formula  space group  case  theory  remark  result
Ta2WGe3Si3  C2  hafnium-for-tantalum substitution (HfTa), 1 out of 6  rev-vdW-DF2  -  density of states within about 0.4 eV of the Fermi level 0.297 states/eV per atom
CoPt3Ni2Al5Cd  C2/m  small pair separation  PBEsol  not the ground state  density of states within about 0.4 eV of the Fermi level 0.444 states/eV per atom; spin polarisation near the Fermi level -7.79 %; net spin moment of the cell 1.876 μB; largest spin moment on one atom 0.868 μB; interaction energy of the pair (negative for attraction) -0.154 eV
VWSn  I4/mmm  -  r2SCAN+D3(BJ)-ATM  -  density of states within about 0.4 eV of the Fermi level 0.764 states/eV per atom
SrLaCu2As2  P-3m1  neutral Xe interstitial, 24-atom cell  HSE06  -  density of states within about 0.4 eV of the Fermi level 0.294 states/eV per atom
PtAgBi6  R-3  gold-for-silver substitution (AuAg), 1 out of 4  HISS  doubtful  density of states within about 0.4 eV of the Fermi level 0.367 states/eV per atom
V3WMo4  P4/mmm  neutral vanadium monovacancy (v_V) (site 2 of 3), supercell of 32 atoms  HSE06  -  density of states within about 0.4 eV of the Fermi level 0.591 states/eV per atom
Pd2NiAu  P4/mmm  -  LDA  -  density of states within about 0.4 eV of the Fermi level 1.250 states/eV per atom; largest spin moment on one atom 0.759 μB
Ti4Co7Ge6  Im-3m  Ni substituting for Ti, 25% Ni  r2SCAN+SOC  -  density of states within about 0.4 eV of the Fermi level 0.551 states/eV per atom
Sr5Ag3  Fmmm  barium-for-strontium substitution (BaSr) (4-fold site), 1 out of 20  PBEsol  -  density of states within about 0.4 eV of the Fermi level 0.714 states/eV per atom
ScRu2Ga2  P4/mbm  neutral scandium monovacancy (VSc), supercell of 30 atoms  r2SCAN+SOC  -  density of states within about 0.4 eV of the Fermi level 0.414 states/eV per atom
Ti3AuC  Cmcm  neutral Au vacancy, 30-atom cell  HSEsol  -  density of states within about 0.4 eV of the Fermi level 0.498 states/eV per atom
Sc8SnSb5  I-4  neutral tin-on-antimony antisite (SnSb) (site 2 of 2), supercell of 28 atoms  optPBE-vdW  -  density of states within about 0.4 eV of the Fermi level 0.942 states/eV per atom